trigonal ordered WS0.75Se1.25 (P3m1), neutral W monovacancy (V_W) (site 2 of 4), 36-atom cell / r2SCAN+rVV10 / calculated gap between filled and empty levels 0.000 eV
monoclinic Pb4 Se4 Sn1 Te1 (Cm), neutral antisite Sn on the Se sublattice (Sn_Se) (site 4 of 4), 30-atom cell / DFT (PBE) / calculated gap between filled and empty levels 0.000 eV
TiSn2Se6 (P-3m1), Sb substituting for Sn, 1 in 8 / PBE+D3(BJ) (remark: doubtful: the moment doesn't fit the electron count, so bands are partly filled on this k-mesh) / calculated gap between filled and empty levels 0.000 eV
tetragonal O3 Pb2 Zn1 (P4mm), In incorporated on the Pb sublattice (In_Pb) (site 3 of 4), 25% In / PBE0 / calculated gap between filled and empty levels 1.043 eV / net spin moment of the cell 1 μB / largest spin moment on one atom 0.318 μB
trigonal ordered W0.5Mo0.5Te2 (P-3m1), neutral Mo self-interstitial (Mo_i), 36-atom cell / DFT (PBE) / calculated gap between filled and empty levels 0.000 eV
tetragonal Ge1 Si11 (P-4m2), Al incorporated on the Si sublattice (Al_Si) (site 3 of 6), 9.09% Al / PBE+SOC / calculated gap between filled and empty levels 0.000 eV
Pb2SnSe3 (P-1), Bi substituting for Sn, 1 in 4 / AM05 / calculated gap between filled and empty levels 0.000 eV
hexagonal Cd1 Na2 Sn1 (P63/mmc) / DFT (PBEsol) / calculated gap between filled and empty levels 0.000 eV
trigonal Se (P3221), substitutional P (P_Se), 5.56% P / rev-vdW-DF2 / calculated gap between filled and empty levels 0.000 eV
Mo2S3Te (P3m1), neutral S vacancy (site 1 of 3), 24-atom cell / r2SCAN+rVV10 / calculated gap between filled and empty levels 0.000 eV
TiPtSi (Pnma) / HSE06 hybrid DFT / calculated gap between filled and empty levels 0.090 eV
orthorhombic Mo1 Si6 W2 (C222), neutral Mo monovacancy (V_Mo), 36-atom cell / r2SCAN meta-GGA / calculated gap between filled and empty levels 0.000 eV
monoclinic Al2 Ga1 Sb3 (Cm), neutral Sb monovacancy (V_Sb) (site 1 of 4), 36-atom cell / DFT (PBEsol) / calculated gap between filled and empty levels 0.000 eV
monoclinic ordered W0.75Mo0.25SeTe (Pm) / HSE06 hybrid DFT / calculated gap between filled and empty levels 0.073 eV
orthorhombic Ge3 Si3 Sn1 (Imm2), neutral Sn monovacancy (V_Sn) (next to 2 Ge and 2 Si), 28-atom cell / GFN1-xTB (tight binding) / calculated gap between filled and empty levels 0.000 eV
WMoS2Te2 (P3m1) / rev-vdW-DF2 / calculated gap between filled and empty levels 0.189 eV
hexagonal Ag1 As1 Ba1 (P63/mmc), neutral As monovacancy (V_As), 24-atom cell / r2SCAN meta-GGA (remark: doubtful: the moment doesn't fit the electron count, so bands are partly filled on this k-mesh) / calculated gap between filled and empty levels 0.000 eV
rhombohedral ordered In0.5Ga0.5Se0.75Te0.25 (R3m), neutral Ga self-interstitial (Ga_i), 32-atom cell / PBE+D3(BJ) / calculated gap between filled and empty levels 0.000 eV
monoclinic ordered GaAs0.8Sb0.2 (Cm), neutral Ga monovacancy (V_Ga) (site 1 of 5), 30-atom cell / revPBE+D3 (remark: doubtful: the moment doesn't fit the electron count, so bands are partly filled on this k-mesh) / calculated gap between filled and empty levels 0.000 eV
trigonal Mo3 S5 Se3 Ta1 (P3m1), In incorporated on the Mo sublattice (In_Mo) (next to 6 S), 11.1% In / DFT (PBEsol) / calculated gap between filled and empty levels 0.000 eV
Y3Sc2InN6 (Pmm2), neutral N vacancy (site 4 of 6), 24-atom cell / DFT (PBEsol) / calculated gap between filled and empty levels 0.000 eV
triclinic As2 Bi1 O10 Sb1 (P-1), neutral O monovacancy (V_O) (site 2 of 5), 28-atom cell / DFT (PBE) / calculated gap between filled and empty levels 0.691 eV
rhombohedral F3 Ga1 (R-3c), S incorporated on the F sublattice (S_F), 16.7% S / mBJ / calculated gap between filled and empty levels 5.296 eV
monoclinic Hf1 S4 Sn1 (P2/m), Sc incorporated on the Hf sublattice (Sc_Hf), under +1.5% of biaxial strain in the (100) plane ({0001} on the underlying hexagonal axes), 1 in 4 / DFT-LDA / calculated gap between filled and empty levels 0.000 eV